Within r2SCAN + T-matrix and Boltzmann transport, a substitutional beryllium impurity at the carbon site in 4H-silicon carbide (P6_3mc) (4H, C k site, +4 charge state, off-center Be, resembling a vacancy–interstitial pair, free-carrier scattering neglected, defect concentration 1×10²⁰ cm⁻³) (remark: this method missed its lab check on dopants that give free carriers; the defect's scattering is probably a little low) is found to have a mean phonon-defect scattering rate from the force-constant change alone (2 THz) of 0.28 ns⁻¹, a mean phonon-defect scattering rate from the force-constant change alone (3 THz) of 2.0 ns⁻¹, a mean phonon-defect scattering rate from the force-constant change alone (4 THz) of 19 ns⁻¹, a mean phonon-defect scattering rate from the force-constant change alone (6 THz) of 200 ns⁻¹, a mean phonon-defect scattering rate from the force-constant change alone (8 THz) of 130 ns⁻¹ and a mean phonon-defect scattering rate from the force-constant change alone (12 THz) of 180 ns⁻¹.